Relaxed structures from a DFT study of Li on Zn's site at the perfect screw dislocation in ZnS (F-43m)

They can include metastable forms and reference structures, such as a clean host or a free molecule. Learned potentials proposed many of the starting structures, and made any amorphous part.

The defect in the dipole's cell (LiS288Zn287, charge +1), relaxed in r2SCAN:
576
Lattice="20.1315 -18.6379 1.9058 19.5898 18.6379 -1.9058 0 0 15.2456" pbc="T T T"
Zn 13.943 9.672 -0.698
Zn 27.185 9.738 -0.74
S 13.941 11.993 -0.651
Zn 24.98 6.631 -0.647
S 24.981 8.963 -0.6
S 22.781 5.843 -0.54
Zn 18.361 6.575 -0.537
S 18.361 8.907 -0.547
Zn 20.557 9.703 -0.515
S 20.547 12.035 -0.397
Zn 16.126 12.78 -0.444
Zn 22.741 12.831 -0.429
S 16.094 15.1 -0.184
S 22.696 15.161 -0.2
Zn 18.268 15.901 -0.131
S 1.876 -0.385 0.174
Zn 4.055 0.425 0.222
Zn 37.142 0.337 0.272
S 29.584 -3.436 0.399
Zn 11.917 -2.744 0.399
S 34.959 -0.47 0.388
S 8.469 -0.35 0.413
S 4.03 2.749 0.447
Zn 6.22 3.538 0.618
Zn 29.629 -5.729 0.705
Zn 32.727 3.445 0.664
S 6.227 5.867 0.662
Zn 30.53 0.328 0.814
S 32.715 5.786 0.801
S 30.524 2.674 0.87
Zn 8.434 6.62 0.877
Zn 10.632 9.755 0.921
Zn 28.298 6.609 1.033
Zn 9.793 -5.766 1.131
S 10.656 2.683 1.061
S 12.851 5.788 1.109
S 28.292 8.946 1.138
Zn 10.633 0.354 1.157
S 26.091 5.856 1.244
S 15.055 8.889 1.218
S 7.592 -6.561 1.312
Zn 12.863 3.45 1.262
Zn 26.096 3.525 1.292
Zn 15.054 6.558 1.269
Zn 23.869 9.732 1.322
S 9.808 -3.431 1.364
S 17.287 2.682 1.436
S 19.474 5.812 1.375
Zn 21.671 6.608 1.368
S 21.67 8.94 1.383
Zn 17.251 9.677 1.355
Li 31.733 -2.702 1.497
S 28.339 -0.354 1.497
S 23.901 2.742 1.459
Zn 19.482 3.481 1.484
S 17.245 12.006 1.457
S 23.861 12.066 1.454
Zn 19.434 12.804 1.522
Zn 5.289 -2.666 1.639
S 15.131 -0.456 1.565
S 21.75 -0.386 1.731
Zn 17.317 0.352 1.65
Zn 23.937 0.417 1.682
Zn 21.575 15.936 1.735
S 19.392 15.131 1.754
S 19.664 -3.509 2.051
Zn 15.255 -2.762 2.071
Zn 21.851 -2.706 2.066
S 5.166 -0.359 2.109
S 38.297 -0.417 2.138
Zn 0.759 0.39 2.101
S 26.287 -3.452 2.195
Zn 28.483 -2.644 2.22
Zn 19.744 -15.162 2.328
S 17.518 -6.634 2.347
S 24.131 -6.572 2.344
Zn 19.708 -5.838 2.283
S 13.084 -3.555 2.31
Zn 7.336 0.45 2.321
S 17.552 -15.963 2.383
S 19.743 -12.827 2.434
Zn 21.938 -12.03 2.442
S 21.94 -9.696 2.422
Zn 26.335 -5.786 2.444
Zn 33.806 0.326 2.36
Zn 15.328 -12.084 2.543
Zn 17.525 -8.966 2.45
Zn 24.138 -8.905 2.483
S 33.843 2.676 2.542
S 7.336 2.768 2.535
S 15.328 -9.75 2.586
Zn 13.105 -5.872 2.557
S 31.644 -0.436 2.646
S 28.565 -9.683 2.665
S 30.761 -6.55 2.676
Zn 31.61 6.584 2.733
Zn 29.415 3.481 2.816
S 9.542 5.821 2.811
Zn 10.904 -8.921 2.871
Zn 9.537 3.485 2.921
S 29.406 5.82 2.912
S 11.737 8.93 2.859
S 10.903 -6.584 2.991
Zn 11.743 6.594 2.985
Zn 32.961 -5.797 3.136
Zn 13.944 9.674 3.106
Zn 27.186 9.74 3.07
S 13.945 11.998 3.15
Zn 6.472 -5.789 3.25
S 11.806 -0.519 3.213
S 13.97 2.655 3.199
S 27.208 2.759 3.189
S 16.164 5.782 3.19
Zn 24.982 6.631 3.162
S 24.982 8.964 3.211
Zn 16.168 3.447 3.319
S 22.783 5.844 3.27
Zn 18.362 6.576 3.273
S 18.362 8.908 3.263
Zn 20.558 9.704 3.296
S 32.991 -3.512 3.438
Zn 8.587 -2.621 3.426
Zn 13.981 0.312 3.421
Zn 27.228 0.435 3.405
S 20.597 2.716 3.402
Zn 22.791 3.514 3.359
S 20.549 12.035 3.414
Zn 16.132 12.777 3.367
Zn 22.742 12.832 3.382
S 6.42 -3.45 3.496
S 18.445 -0.416 3.586
S 25.045 -0.361 3.606
Zn 20.633 0.388 3.613
S 16.124 15.098 3.649
S 22.695 15.162 3.611
Zn 35.125 -2.768 3.675
Zn 18.293 15.907 3.69
Zn 18.552 -2.735 3.935
S 16.371 -3.54 3.995
S 22.974 -3.475 3.998
S 1.878 -0.383 3.984
Zn 4.058 0.427 4.032
Zn 25.165 -2.671 4.055
Zn 37.18 0.359 4.078
S 20.863 -15.92 4.22
S 20.823 -6.599 4.2
Zn 16.409 -5.865 4.249
Zn 23.018 -5.805 4.229
Zn 11.916 -2.743 4.21
S 35.005 -0.449 4.187
S 8.468 -0.349 4.224
Zn 16.447 -15.184 4.31
Zn 23.053 -15.119 4.262
S 23.052 -12.788 4.349
Zn 18.637 -12.06 4.347
Zn 20.832 -8.932 4.321
S 29.68 -3.414 4.3
S 4.032 2.751 4.258
S 16.441 -12.848 4.433
S 18.637 -9.726 4.353
S 25.254 -9.667 4.405
S 27.457 -6.553 4.383
Zn 6.221 3.539 4.429
Zn 25.249 -11.999 4.459
Zn 14.219 -8.977 4.505
Zn 27.459 -8.889 4.543
S 14.219 -6.647 4.451
Zn 29.66 -5.741 4.544
Zn 32.73 3.462 4.475
S 6.226 5.868 4.473
Zn 30.54 0.401 4.575
S 32.719 5.8 4.615
S 12.013 -9.717 4.748
S 30.518 2.726 4.704
Zn 8.433 6.617 4.688
Zn 10.633 9.733 4.737
Zn 28.298 6.613 4.846
Zn 9.793 -5.764 4.942
S 10.656 2.683 4.871
S 12.85 5.788 4.918
Zn 10.632 0.355 4.968
S 15.055 8.888 5.024
S 28.292 8.949 4.95
S 7.592 -6.56 5.123
Zn 12.863 3.45 5.071
Zn 26.094 3.532 5.102
S 26.09 5.861 5.056
Zn 15.054 6.557 5.078
Zn 23.87 9.732 5.133
S 9.808 -3.431 5.175
S 17.288 2.682 5.246
S 19.474 5.812 5.186
Zn 21.672 6.608 5.178
S 21.671 8.94 5.194
Zn 17.252 9.672 5.166
Zn 31.821 -2.73 5.287
S 28.357 -0.331 5.318
S 23.899 2.746 5.269
Zn 19.482 3.481 5.294
S 17.247 12.002 5.268
S 23.861 12.066 5.265
Zn 19.436 12.801 5.333
S 15.13 -0.455 5.375
Zn 5.29 -2.666 5.451
S 21.747 -0.384 5.541
Zn 17.317 0.352 5.46
Zn 23.932 0.421 5.491
S 19.399 15.127 5.574
Zn 21.58 15.935 5.55
S 19.666 -3.507 5.861
Zn 15.254 -2.762 5.881
Zn 21.853 -2.704 5.875
S 5.166 -0.359 5.921
Zn 0.769 0.394 5.915
S 26.295 -3.445 6.007
S 38.308 -0.413 5.952
Zn 19.756 -15.151 6.14
Zn 19.71 -5.836 6.093
S 13.084 -3.555 6.121
Zn 28.47 -2.61 6.061
Zn 33.841 0.31 6.131
Zn 7.335 0.449 6.132
S 17.565 -15.948 6.195
S 19.749 -12.819 6.246
S 21.945 -9.691 6.233
S 17.52 -6.631 6.158
S 24.138 -6.566 6.156
Zn 21.944 -12.024 6.253
Zn 17.528 -8.963 6.262
Zn 24.143 -8.9 6.295
Zn 26.342 -5.782 6.259
S 33.835 2.656 6.346
S 7.335 2.767 6.346
Zn 15.333 -12.077 6.355
S 15.331 -9.745 6.398
Zn 13.105 -5.871 6.368
S 31.665 -0.513 6.358
S 28.563 -9.685 6.477
S 30.765 -6.571 6.505
Zn 31.609 6.587 6.547
Zn 29.401 3.499 6.641
S 9.541 5.818 6.623
Zn 10.904 -8.918 6.683
Zn 9.537 3.482 6.733
S 29.402 5.832 6.731
S 11.738 8.92 6.673
S 10.903 -6.582 6.802
Zn 11.744 6.585 6.797
Zn 32.97 -5.858 6.948
Zn 13.946 9.661 6.918
Zn 27.186 9.74 6.883
S 11.805 -0.519 7.025
S 13.97 2.653 7.009
S 27.199 2.768 7.004
S 16.164 5.778 6.998
Zn 24.981 6.633 6.975
S 24.981 8.965 7.023
S 13.948 11.986 6.962
Zn 6.472 -5.789 7.061
Zn 16.168 3.444 7.13
S 22.782 5.845 7.082
Zn 18.362 6.573 7.085
S 18.362 8.905 7.074
Zn 20.559 9.701 7.107
S 32.947 -3.547 7.227
Zn 8.587 -2.622 7.237
Zn 13.98 0.311 7.233
Zn 27.213 0.446 7.211
S 20.595 2.716 7.213
Zn 22.788 3.515 7.17
S 20.549 12.033 7.226
Zn 16.136 12.771 7.179
Zn 22.743 12.83 7.193
S 6.42 -3.451 7.308
S 18.443 -0.416 7.396
S 25.037 -0.359 7.415
Zn 20.629 0.389 7.423
S 16.099 15.093 7.449
S 22.697 15.159 7.426
Zn 35.117 -2.765 7.467
Zn 18.277 15.9 7.5
Zn 18.548 -2.735 7.743
S 16.369 -3.54 7.805
S 22.972 -3.475 7.807
S 1.879 -0.384 7.799
Zn 4.058 0.425 7.846
Zn 25.162 -2.668 7.866
Zn 37.175 0.351 7.888
S 20.866 -15.917 8.033
S 20.823 -6.6 8.011
Zn 23.018 -5.805 8.04
Zn 11.916 -2.744 8.022
S 34.991 -0.459 7.989
S 8.467 -0.351 8.036
Zn 16.441 -15.19 8.12
Zn 23.056 -15.118 8.074
Zn 20.832 -8.933 8.132
Zn 16.408 -5.866 8.06
S 29.667 -3.423 8.131
S 4.031 2.749 8.071
S 16.439 -12.854 8.244
S 23.052 -12.787 8.162
Zn 18.635 -12.062 8.158
S 18.636 -9.728 8.165
S 25.253 -9.667 8.217
S 27.455 -6.557 8.198
Zn 6.22 3.536 8.241
Zn 25.249 -12 8.272
Zn 14.219 -8.976 8.317
S 14.218 -6.647 8.262
Zn 32.727 3.445 8.281
S 6.225 5.864 8.285
Zn 27.458 -8.893 8.356
Zn 29.658 -5.754 8.368
Zn 30.508 0.348 8.384
S 32.714 5.783 8.424
S 30.519 2.68 8.494
Zn 8.431 6.612 8.5
S 12.012 -9.715 8.561
Zn 10.631 9.72 8.551
S 10.655 2.68 8.683
S 12.85 5.782 8.73
Zn 28.294 6.615 8.665
Zn 9.793 -5.765 8.754
Zn 10.632 0.352 8.78
S 15.058 8.877 8.833
S 28.29 8.95 8.765
S 7.592 -6.56 8.935
Zn 12.862 3.445 8.883
Zn 26.086 3.534 8.919
S 26.087 5.863 8.87
Zn 15.055 6.548 8.889
Zn 23.868 9.731 8.945
S 9.808 -3.431 8.987
S 19.473 5.811 8.998
Zn 21.671 6.607 8.991
S 21.67 8.939 9.007
Zn 17.252 9.67 8.978
Zn 31.777 -2.745 9.127
S 28.336 -0.354 9.119
S 17.286 2.682 9.058
S 23.894 2.746 9.082
Zn 19.481 3.48 9.107
S 17.247 11.999 9.08
S 23.861 12.065 9.078
Zn 19.435 12.799 9.145
S 15.13 -0.456 9.188
Zn 5.291 -2.667 9.263
Zn 17.316 0.351 9.273
Zn 23.924 0.422 9.303
S 21.741 -0.385 9.351
S 19.391 15.125 9.382
Zn 21.574 15.933 9.361
S 19.658 -3.51 9.67
Zn 15.254 -2.762 9.694
Zn 21.842 -2.706 9.68
S 5.165 -0.361 9.734
Zn 0.761 0.387 9.728
S 26.281 -3.452 9.817
S 38.297 -0.42 9.765
Zn 19.706 -5.839 9.903
S 13.084 -3.555 9.933
Zn 28.459 -2.632 9.903
Zn 33.835 0.302 9.944
Zn 7.334 0.446 9.944
S 17.558 -15.956 10.005
Zn 19.75 -15.156 9.952
S 21.941 -9.695 10.045
S 17.516 -6.635 9.969
S 24.132 -6.571 9.967
S 19.745 -12.824 10.057
Zn 21.94 -12.028 10.065
Zn 17.524 -8.968 10.073
Zn 24.139 -8.904 10.107
Zn 26.334 -5.788 10.074
Zn 15.327 -12.085 10.166
S 15.327 -9.752 10.209
Zn 13.104 -5.872 10.18
S 31.66 -0.526 10.157
S 33.83 2.647 10.156
S 7.333 2.764 10.159
S 28.56 -9.691 10.289
S 30.763 -6.585 10.319
Zn 29.405 3.471 10.441
S 9.539 5.812 10.434
Zn 31.607 6.576 10.356
Zn 10.903 -8.919 10.497
Zn 9.536 3.478 10.545
S 29.404 5.809 10.538
S 11.737 8.909 10.486
S 10.903 -6.583 10.615
Zn 11.742 6.577 10.61
Zn 13.947 9.643 10.727
Zn 27.184 9.74 10.697
Zn 32.968 -5.875 10.763
S 11.806 -0.52 10.837
S 13.969 2.653 10.822
S 27.199 2.757 10.812
S 16.162 5.779 10.814
Zn 24.978 6.632 10.789
S 24.98 8.965 10.836
S 13.954 11.962 10.761
Zn 6.472 -5.79 10.874
Zn 16.167 3.445 10.944
S 22.78 5.843 10.895
Zn 18.36 6.573 10.897
S 18.36 8.905 10.887
Zn 20.557 9.701 10.92
S 32.937 -3.566 11.016
Zn 8.588 -2.623 11.05
Zn 13.981 0.311 11.045
Zn 27.208 0.436 11.024
S 20.594 2.714 11.026
Zn 22.787 3.513 10.986
S 20.548 12.032 11.038
Zn 16.131 12.774 10.989
Zn 22.741 12.83 11.005
S 6.421 -3.452 11.12
S 18.443 -0.418 11.209
S 25.028 -0.363 11.222
Zn 20.63 0.386 11.238
S 22.695 15.159 11.235
Zn 35.104 -2.775 11.284
S 16.095 15.091 11.259
Zn 18.267 15.898 11.309
S 16.369 -3.542 11.618
S 22.95 -3.482 11.613
Zn 18.549 -2.737 11.557
S 1.873 -0.387 11.612
Zn 25.134 -2.674 11.666
Zn 37.163 0.344 11.703
Zn 4.053 0.422 11.657
S 20.86 -15.923 11.845
S 20.814 -6.606 11.822
Zn 11.917 -2.744 11.833
S 34.978 -0.466 11.804
S 8.468 -0.351 11.848
Zn 16.437 -15.196 11.932
Zn 23.05 -15.123 11.886
Zn 20.826 -8.939 11.944
Zn 16.406 -5.868 11.872
Zn 23.008 -5.811 11.85
S 29.657 -3.433 11.933
S 4.027 2.746 11.882
S 23.048 -12.792 11.973
Zn 18.63 -12.067 11.97
S 18.631 -9.733 11.976
S 25.249 -9.673 12.028
S 27.448 -6.564 12.009
S 16.434 -12.861 12.055
Zn 25.245 -12.005 12.083
Zn 14.217 -8.981 12.128
S 14.217 -6.652 12.074
Zn 32.724 3.434 12.095
Zn 6.217 3.532 12.053
S 6.221 5.86 12.097
Zn 27.454 -8.9 12.169
Zn 29.653 -5.764 12.18
Zn 30.494 0.324 12.221
S 32.712 5.775 12.235
S 30.519 2.661 12.303
Zn 8.428 6.606 12.311
S 12.011 -9.725 12.371
Zn 10.625 9.715 12.361
S 10.655 2.681 12.495
S 12.849 5.784 12.545
Zn 28.297 6.606 12.47
Zn 9.793 -5.765 12.566
Zn 10.632 0.352 12.592
S 28.291 8.943 12.574
S 7.592 -6.56 12.748
Zn 12.862 3.447 12.696
Zn 26.091 3.528 12.73
S 26.088 5.857 12.68
Zn 15.053 6.555 12.705
S 15.053 8.885 12.655
S 9.808 -3.431 12.799
S 19.473 5.811 12.81
Zn 21.67 6.607 12.803
S 21.669 8.94 12.819
Zn 17.249 9.674 12.79
Zn 23.867 9.732 12.758
S 28.323 -0.384 12.921
S 17.287 2.681 12.871
S 23.897 2.742 12.894
Zn 19.481 3.48 12.92
S 17.242 12.001 12.893
S 23.86 12.065 12.889
Zn 31.777 -2.797 12.967
S 15.13 -0.457 13
Zn 19.431 12.8 12.956
Zn 5.289 -2.667 13.074
Zn 17.317 0.351 13.086
Zn 23.93 0.416 13.119
S 21.745 -0.388 13.165
S 19.391 15.126 13.19
Zn 21.573 15.933 13.17
S 19.66 -3.512 13.485
Zn 15.255 -2.763 13.506
Zn 21.847 -2.708 13.499
S 5.165 -0.361 13.545
Zn 0.752 0.385 13.54
S 26.235 -3.467 13.606
S 38.288 -0.422 13.579
Zn 19.705 -5.84 13.716
S 13.084 -3.557 13.745
Zn 28.421 -2.686 13.717
S 17.552 -15.962 13.817
Zn 19.744 -15.162 13.763
S 17.515 -6.637 13.781
S 24.118 -6.581 13.777
Zn 33.824 0.294 13.769
Zn 7.335 0.447 13.756
S 19.74 -12.829 13.868
Zn 21.935 -12.034 13.876
S 21.935 -9.701 13.856
Zn 17.522 -8.97 13.885
Zn 24.133 -8.912 13.918
Zn 26.319 -5.797 13.881
Zn 15.325 -12.09 13.978
S 15.326 -9.756 14.021
Zn 13.104 -5.874 13.991
S 31.656 -0.542 13.99
S 33.828 2.643 13.971
S 7.334 2.766 13.97
S 28.556 -9.699 14.1
S 30.76 -6.599 14.121
S 9.541 5.817 14.247
Zn 31.608 6.576 14.166
Zn 10.903 -8.923 14.306
Zn 29.41 3.468 14.25
S 29.405 5.808 14.347
S 11.737 8.922 14.3
S 10.903 -6.586 14.426
Zn 9.536 3.482 14.357
Zn 11.743 6.588 14.423
Zn 32.975 -5.881 14.551
S 11.806 -0.519 14.648
S 13.97 2.654 14.634
S 27.205 2.751 14.621
S 16.163 5.781 14.626
Zn 6.471 -5.789 14.685
S 32.924 -3.619 14.808
Zn 27.222 0.426 14.828
S 20.596 2.714 14.838
Zn 16.167 3.447 14.755
Zn 22.789 3.513 14.796
S 6.42 -3.451 14.931
Zn 8.587 -2.622 14.861
Zn 13.981 0.311 14.856
S 18.445 -0.417 15.021
S 25.039 -0.369 15.038
Zn 35.045 -2.789 15.091
Zn 20.633 0.387 15.05
S 16.37 -3.542 15.43
S 22.963 -3.48 15.433
Zn 18.55 -2.737 15.37
Zn 25.157 -2.681 15.491
S 20.816 -6.605 15.635
S 20.858 -15.925 15.656
Zn 16.434 -15.199 15.746
Zn 23.048 -15.125 15.697
Zn 16.407 -5.868 15.683
Zn 23.011 -5.81 15.664
S 23.046 -12.795 15.784
Zn 18.63 -12.068 15.782
S 18.631 -9.733 15.788
S 25.244 -9.678 15.839
Zn 20.827 -8.938 15.756
S 27.435 -6.576 15.813
S 16.433 -12.862 15.867
Zn 25.243 -12.008 15.895
Zn 14.217 -8.981 15.939
S 14.217 -6.651 15.885
Zn 27.449 -8.904 15.978
S 12.011 -9.724 16.182
